Calculated properties

formula & case & functional & remark & result \\
\hline
non-crystalline In-Zn oxide of metal composition In:Zn = 1:3 & O atom (bonded to 4 Zn; to 3 Zn without the defect; 3.25 Å from the defect) at an O vacancy holding two H (charge +2; as one H on metal and a hydroxyl; the missing O was bonded to 4 Zn; nearest metals Zn at 1.9 Å, Zn at 1.9 Å, Zn at 2.1 Å, Zn at 3.2 Å and Zn at 3.4 Å) & HSE06 on r2SCAN geometries & such values missed their lab check; a learned potential made the glass & quadrupole coupling C_Q of ¹⁷O -2.09 MHz \\
non-crystalline In-Ga oxide of metal composition In:Ga = 1:2 & O atom (bonded to 2 In and 2 Ga; 2.82 Å from the defect) at interstitial H (charge +1; as a hydroxyl; nearest metals Ga at 2.4 Å, In at 2.6 Å, Ga at 3.1 Å, Ga at 3.2 Å and In at 3.2 Å) & r2SCAN & such values missed their lab check; a learned potential made the glass; includes a lasting rearrangement of the glass & quadrupole coupling C_Q of ¹⁷O 1.93 MHz; field-gradient asymmetry η 0.51 \\
amorphous In-Ga-Zn oxide (In:Ga:Zn = 2:3:1) & O atom (bonded to 1 In and 2 Ga; 2.62 Å from the defect) at interstitial H (charge -1; as a hydroxyl; nearest metals Ga at 2.3 Å, Zn at 2.5 Å, In at 2.6 Å, Ga at 3.1 Å and In at 3.1 Å) & r2SCAN & such values missed their lab check; a learned potential made the glass; metals trap two of the electrons, and in HSE06 such forms are almost never as stable as charge +1; includes a lasting rearrangement of the glass & quadrupole coupling C_Q of ¹⁷O 5.90 MHz; field-gradient asymmetry η 0.19 \\
non-crystalline In-Ga oxide of metal composition In:Ga = 3:1 & O atom (of a hydroxyl; neighbours In at 2.15 Å (which has 5 O), In at 2.34 Å (6 O), In at 2.37 Å (6 O); H at 0.975 Å; 0.98 Å from the defect) at interstitial H (charge -1; as a hydroxyl; nearest metals In at 2.5 Å, In at 2.5 Å, In at 2.8 Å, In at 3.0 Å and In at 3.3 Å) & HSE06 on r2SCAN geometries & such values missed their lab check; a learned potential made the glass; it may ionize in a larger cell; metals trap two of the electrons, and in HSE06 such forms are almost never as stable as charge +1; includes a lasting rearrangement of the glass & quadrupole coupling C_Q of ¹⁷O -5.59 MHz; field-gradient asymmetry η 0.44 \\
non-crystalline Ga-Zn oxide of metal composition Ga:Zn = 1:1 & O atom (bonded to 2 Ga and 1 Zn; 2.71 Å from the defect) at an O vacancy holding one H (charge +1; as H on metal; the missing O was bonded to 2 Ga and 1 Zn; nearest metals Ga at 1.5 Å, Ga at 2.1 Å, Zn at 2.3 Å, Ga at 3.3 Å and Ga at 3.4 Å) & HSE06 on r2SCAN geometries & such values missed their lab check; a learned potential made the glass & quadrupole coupling C_Q of ¹⁷O 4.67 MHz \\
non-crystalline In-Ga oxide of metal composition In:Ga = 1:1 & O atom (bonded to 3 In; 2.47 Å from the defect) at interstitial H (charge -1; as H on metal; nearest metals In at 1.8 Å, In at 2.2 Å, In at 2.5 Å, Ga at 3.0 Å and Ga at 3.2 Å) & HSE06 on r2SCAN geometries & such values missed their lab check; a learned potential made the glass; usually not the lowest form at this charge & quadrupole coupling C_Q of ¹⁷O 4.98 MHz \\
amorphous phase of In-Ga-Zn-O with 2:1:3 cation stoichiometry & O atom (bonded to 2 In and 2 Zn at 2.05 to 2.16 Å), pristine structure from quench run 4 & LAK on r2SCAN geometries & such values missed their lab check; a learned potential made the glass & quadrupole coupling C_Q of ¹⁷O 1.23 MHz \\
amorphous phase of In-Ga-Zn-O with 5:1:6 cation stoichiometry & O atom (bonded to 3 In and 1 Zn; 2.58 Å from the defect) at an O vacancy holding one H (charge -1; as H on metal; the missing O was bonded to 2 In and 1 Ga; nearest metals Ga at 1.6 Å, In at 1.7 Å, In at 2.4 Å, Zn at 3.3 Å and Zn at 3.7 Å) & HSE06 on r2SCAN geometries & such values missed their lab check; a learned potential made the glass; it may ionize in a larger cell; metals trap two of the electrons, and in HSE06 such forms are almost never as stable as charge +1 & quadrupole coupling C_Q of ¹⁷O 3.64 MHz \\